r2SCAN + spin-orbit coupling run on C4H10N4S2 (space group P21/c) finished: hole-band spin splitting = 0.00 meV, spin-splitting parameter α of the valence band = 0.00 eV Å, conduction-band spin splitting Δc = 0.00 meV, coefficient α of the linear-in-k spin splitting in the conduction band = 0.00 eV Å
r2SCAN + spin-orbit coupling run on BaSr2(BO3)2 (space group C2/m, monoclinic) finished: hole-band spin splitting = 0.00 meV, spin-splitting parameter α of the valence band = 0.00 eV Å, conduction-band spin splitting Δc = 0.00 meV, coefficient α of the linear-in-k spin splitting in the conduction band = 0.00 eV Å
r2SCAN + spin-orbit coupling run on Ca4H6O (space group P42/nmc, tetragonal) finished: hole-band spin splitting = 0.00 meV, spin-splitting parameter α of the valence band = 0.00 eV Å, conduction-band spin splitting Δc = 0.00 meV, coefficient α of the linear-in-k spin splitting in the conduction band = 0.00 eV Å
r2SCAN + spin-orbit coupling run on RbGeSbO5 (space group Pna21, orthorhombic) finished: hole-band spin splitting = 0.00 meV, conduction-band spin splitting Δc = 0.00 meV
r2SCAN + spin-orbit coupling run on In2(SO4)3·5H2O (space group P-1) finished: hole-band spin splitting = 0.00 meV, spin-splitting parameter α of the valence band = 0.00 eV Å, conduction-band spin splitting Δc = 0.00 meV, coefficient α of the linear-in-k spin splitting in the conduction band = 0.00 eV Å
r2SCAN + spin-orbit coupling run on CsAgCu2I4 (space group I222, orthorhombic) finished: hole-band spin splitting = 12 meV, spin-splitting parameter α of the valence band = 0.18 eV Å, conduction-band spin splitting Δc = 0.00 meV
r2SCAN + spin-orbit coupling run on Sc2SnSe4 (space group Fd-3m, cubic) finished: hole-band spin splitting = 0.00 meV, spin-splitting parameter α of the valence band = 0.00 eV Å, conduction-band spin splitting Δc = 0.00 meV, coefficient α of the linear-in-k spin splitting in the conduction band = 0.00 eV Å
r2SCAN + spin-orbit coupling run on BaAl2Ge2O8 (space group P21/c, monoclinic) finished: hole-band spin splitting = 0.00 meV, spin-splitting parameter α of the valence band = 0.00 eV Å, conduction-band spin splitting Δc = 0.00 meV, coefficient α of the linear-in-k spin splitting in the conduction band = 0.00 eV Å
r2SCAN + spin-orbit coupling run on Ag3Bi7S12 (space group C2/m) finished: hole-band spin splitting = 0.00 meV, spin-splitting parameter α of the valence band = 0.00 eV Å, conduction-band spin splitting Δc = 0.00 meV, coefficient α of the linear-in-k spin splitting in the conduction band = 0.00 eV Å
r2SCAN + spin-orbit coupling run on Cu3PSe4 (space group Pmn21) finished: hole-band spin splitting = 0.00 meV, spin-splitting parameter α of the valence band = 0.05 eV Å, conduction-band spin splitting Δc = 0.00 meV
r2SCAN + spin-orbit coupling run on Cs3TiOF5 (space group I4mm, tetragonal) finished: hole-band spin splitting = 17 meV, conduction-band spin splitting Δc = 0.00 meV
r2SCAN + spin-orbit coupling run on CaCF (space group C2/m, monoclinic) finished: hole-band spin splitting = 0.00 meV, spin-splitting parameter α of the valence band = 0.00 eV Å, conduction-band spin splitting Δc = 0.00 meV, coefficient α of the linear-in-k spin splitting in the conduction band = 0.00 eV Å
r2SCAN + spin-orbit coupling run on KNa2TlF6 (space group R3, rhombohedral) finished: hole-band spin splitting = 2 meV, conduction-band spin splitting Δc = 0.00 meV
r2SCAN + spin-orbit coupling run on Li7TaO6 (space group R3, rhombohedral) finished: hole-band spin splitting = 0.00 meV, conduction-band spin splitting Δc = 6 meV, coefficient α of the linear-in-k spin splitting in the conduction band = 0.08 eV Å
r2SCAN + spin-orbit coupling run on C2H6N4NaO4P (space group C2/c, monoclinic) finished: hole-band spin splitting = 0.00 meV, spin-splitting parameter α of the valence band = 0.00 eV Å, conduction-band spin splitting Δc = 0.00 meV, coefficient α of the linear-in-k spin splitting in the conduction band = 0.00 eV Å
r2SCAN + spin-orbit coupling run on MgNH (space group P6/m) finished: hole-band spin splitting = 0.00 meV, spin-splitting parameter α of the valence band = 0.00 eV Å, conduction-band spin splitting Δc = 0.00 meV, coefficient α of the linear-in-k spin splitting in the conduction band = 0.00 eV Å
r2SCAN + spin-orbit coupling run on TlZnInBr4 (space group P21/m) finished: hole-band spin splitting = 0.00 meV, spin-splitting parameter α of the valence band = 0.00 eV Å, conduction-band spin splitting Δc = 0.00 meV, coefficient α of the linear-in-k spin splitting in the conduction band = 0.00 eV Å
r2SCAN + spin-orbit coupling run on CuAl(SO4)2 (space group C2/m, monoclinic) finished: hole-band spin splitting = 0.00 meV, spin-splitting parameter α of the valence band = 0.00 eV Å, conduction-band spin splitting Δc = 0.00 meV, coefficient α of the linear-in-k spin splitting in the conduction band = 0.00 eV Å
r2SCAN + spin-orbit coupling run on YCo3O6 (space group C2/m, monoclinic) finished: hole-band spin splitting = 0.00 meV, spin-splitting parameter α of the valence band = 0.00 eV Å, conduction-band spin splitting Δc = 0.00 meV, coefficient α of the linear-in-k spin splitting in the conduction band = 0.00 eV Å
r2SCAN + spin-orbit coupling run on Rb3BS3 (space group P21/c, monoclinic) finished: hole-band spin splitting = 0.00 meV, spin-splitting parameter α of the valence band = 0.00 eV Å, conduction-band spin splitting Δc = 0.00 meV, coefficient α of the linear-in-k spin splitting in the conduction band = 0.00 eV Å
r2SCAN + spin-orbit coupling run on K2LiRh3F12 (space group R-3m) finished: hole-band spin splitting = 0.00 meV, spin-splitting parameter α of the valence band = 0.00 eV Å, conduction-band spin splitting Δc = 0.00 meV, coefficient α of the linear-in-k spin splitting in the conduction band = 0.00 eV Å
r2SCAN + spin-orbit coupling run on Tl2HgGeSe4 (space group I-42m, tetragonal) finished: hole-band spin splitting = 0.00 meV, conduction-band spin splitting Δc = 0.00 meV, coefficient α of the linear-in-k spin splitting in the conduction band = 0.06 eV Å
r2SCAN + spin-orbit coupling run on Sr2P2Se6 (space group R-3, rhombohedral) finished: hole-band spin splitting = 0.00 meV, spin-splitting parameter α of the valence band = 0.00 eV Å, conduction-band spin splitting Δc = 0.00 meV, coefficient α of the linear-in-k spin splitting in the conduction band = 0.00 eV Å
r2SCAN + spin-orbit coupling run on C14H6AgN7O3 (space group Cm) finished: hole-band spin splitting = 12 meV, conduction-band spin splitting Δc = 2 meV